DFT results

Task: estimate the DFT (PBEsol) result for cubic HfO2 in Fm-3m.
Answer: hole mass (harmonic mean over directions) 0.710 m_e

Task: estimate the LAK result for tetragonal IrCuAl$_{2}$ in P4/mmm (P = 8 GPa).
Answer: density of states within about 0.2 eV of the Fermi level 0.244 states/eV per atom and mean Fermi velocity 7.057 10⁵ m/s

Task: estimate the DFT-LDA result for orthorhombic ordered SnS$_{0.5}$Se$_{0.5}$ in Amm2 (under biaxial strain of -1% in the (001) plane).
Answer: volume 23.2 Å³/atom

Q: What does DFT (PBE) give for zinc-blende aluminum phosphide (+0.8% uniaxial strain parallel to [110])?
A: The mean electronic relative permittivity is 8.088 and the long-wavelength refractive index (mean over directions) is 2.844.
In the lab, unstrained AlP (F-43m) shows an electronic permittivity of 7.5 (300 K). In the lab, unstrained AlP (zincblende, F-43m) shows a refractive index of 3 (at 500 nm).

Task: estimate the DFT (PBEsol) result for orthorhombic Fe$_{2}$CoPd$_{3}$Ni$_{2}$ in Amm2.
Answer: density of states within about 0.2 eV of the Fermi level 0.695 states/eV per atom, spin polarisation near the Fermi level -57.92 % and largest spin moment on one atom 2.982 μB

Q: What does DFT-LDA give for AgCuPdSn in F-43m?
A: The density of states within about 0.2 eV of the Fermi level is 0.311 states/eV per atom and the mean Fermi velocity is 10.62 10⁵ m/s.

Task: estimate the DFT-LDA result for rhombohedral AuAlC$_{2}$O$_{6}$ in R$\bar{3}$ (remark: doubtful).
Answer: electron effective mass 0.97 m_e

Task: estimate the DFT (PBEsol) result for monoclinic ordered Si$_{0.5}$Ge$_{2.5}$N$_{4}$ in Cc (remark: doubtful).
Answer: hole mass (harmonic mean over directions) 1.483 m_e

Q: What does MACE-MPA-0 (machine-learned potential) give for Si2CO6 in C2 (at 5 GPa)?
A: The volume is 10.2 Å³/atom.

Q: What does DFT (PBEsol) give for triclinic Tl$_{2}$SnSe$_{3}$ in P$\bar{1}$?
A: The hole mass (harmonic mean over directions) is 0.333 m_e.

Q: What does AM05 give for hexagonal Ta$_{3}$HfC$_{2}$ in P6$_{3}$/mmc?
A: The density of states within about 0.4 eV of the Fermi level is 0.583 states/eV per atom.

Task: estimate the PET-OMat-S (machine-learned potential) result for orthorhombic ordered Al$_{0.5}$In$_{0.5}$ZrN$_{2}$ in Cmmm (remark: without LO-TO splitting).
Answer: highest zone-center phonon 534 cm-1

Task: estimate the DFT (PBEsol) result for CoF2 in P42/mnm.
Answer: calculated band gap 0.20 eV

Q: What does PET-MAD-S 1.6 (machine-learned potential) give for AuGaTe2 in C2/m (remark: doubtful: it relaxed to a cell whose proportions differ from the given one's by over 8%; without LO-TO splitting)?
A: The highest zone-center phonon is 150 cm-1.

Q: What does RPBE give for tetragonal Pb$_{2}$ZrSnO$_{6}$ in P4/mmm?
A: The calculated smallest direct gap is 2.030 eV.

Task: estimate the CHGNet 0.3.0 (machine-learned potential) result for hexagonal Na$_{4}$CaCS in P$\bar{6}$m2 (remark: doubtful: it relaxed to a cell whose proportions differ from the given one's by over 8%).
Answer: volume 22.9 Å³/atom